When Ti2AlGe3 [No. 38] is calculated with r²SCAN, the modulus of rigidity is 88 GPa and the Young's modulus is 213 GPa.

We ran r2SCAN+rVV10 on CaZn2MnN16H32Cl8 [No. 10] and found that its modulus of rigidity is 13 GPa and its Young's modulus is 35 GPa.

We ran r²SCAN on Sn4Os3O14 [No. 65] and found that its modulus of rigidity is 101 GPa and its Young's modulus is 265 GPa.

We ran r2SCAN+rVV10 on BeHgSi2As4 [No. 82] and found that its modulus of rigidity is 47 GPa and its Young's modulus is 117 GPa.

When NaTi7V7O24(SO4) [No. 1] is calculated with r2SCAN+U, the modulus of rigidity is 42 GPa and the Young's modulus is 112 GPa.

We ran r²SCAN on BaNi5Ga3 [P-6m2] and found that its modulus of rigidity is 36 GPa and its Young's modulus is 96 GPa.

When V5O8(PO4)3 [No. 85] is calculated with r²SCAN, the modulus of rigidity is 40 GPa and the Young's modulus is 91 GPa.

We ran r²SCAN on Ti2O3F2 [No. 65] and found that its modulus of rigidity is 70 GPa and its Young's modulus is 185 GPa.

We ran GGA-PBEsol on HfGe4O10 [No. 12] and found that its modulus of rigidity is 95 GPa and its Young's modulus is 238 GPa.

We ran r²SCAN on NaPa3P4 [No. 166] and found that its modulus of rigidity is 39 GPa and its Young's modulus is 100 GPa.

When alpha-LiFePO4 is calculated with r2SCAN+U, the modulus of rigidity is 51 GPa and the Young's modulus is 131 GPa.

We ran r2SCAN+rVV10 on Mn4GaSe4S4 [No. 216] and found that its modulus of rigidity is 31 GPa and its Young's modulus is 80 GPa.

We ran r²SCAN on Ca3Y2Ti3O12 [No. 230] and found that its modulus of rigidity is 47 GPa and its Young's modulus is 124 GPa.

We ran r2SCAN+rVV10 on NaTeO3F [P21/c] and found that its modulus of rigidity is 23 GPa and its Young's modulus is 58 GPa.

When Rh2InAl [No. 225] is calculated with r2SCAN+rVV10, the modulus of rigidity is 62 GPa and the Young's modulus is 168 GPa.

When InW2N3 [No. 187] is calculated with r2SCAN+rVV10, the modulus of rigidity is 118 GPa and the Young's modulus is 307 GPa.

When Si37C35 [No. 156] is calculated with r²SCAN, the modulus of rigidity is 192 GPa and the Young's modulus is 446 GPa.

We ran r2SCAN+U+rVV10 on Cu3O4 [No. 12] and found that its modulus of rigidity is 35 GPa and its Young's modulus is 97 GPa.

We ran GGA-PBEsol on Cu5S3 [No. 12] and found that its modulus of rigidity is 19 GPa and its Young's modulus is 54 GPa.

When Na2PdSnSe4 [No. 140] is calculated with r²SCAN, the modulus of rigidity is 8 GPa and the Young's modulus is 23 GPa.

When Zr2CuBi3 [P-4m2] is calculated with r²SCAN, the modulus of rigidity is 41 GPa and the Young's modulus is 105 GPa.

When CoNiGa2 [No. 225] is calculated with r²SCAN, the modulus of rigidity is 77 GPa and the Young's modulus is 202 GPa.

When BaTeI [Immm] is calculated with r2SCAN+rVV10, the modulus of rigidity is 8 GPa and the Young's modulus is 21 GPa.

When HgBe3Te4 [P-4m2] is calculated with r2SCAN+rVV10, the modulus of rigidity is 30 GPa and the Young's modulus is 77 GPa.